Computed values

Mo3 Si8 W1(010) surface (space group Immm), 11.7 Å film; DFT-PBE; DOS within ~0.2 eV of E_F 0.335 states/eV per atom
TaWS4 (space group Cm), neutral S vacancy (site 1 of 4), 36-atom cell; r2SCAN+rVV10; DOS within ~0.4 eV of E_F 0.409 states/eV per atom
rutile-type SiO2(100) surface, 6.4 Å film; DFT-PBE; EA 4.17 eV [expt.: SiO2 (phase not stated): electron affinity = 0.9 eV]
N6 Nb3 Ta2 V1 (space group P3); MACE-MPA-0 (machine-learned potential); polycrystalline shear wave velocity 2.919 km s⁻¹; θ_D from elastic constants 438.2 K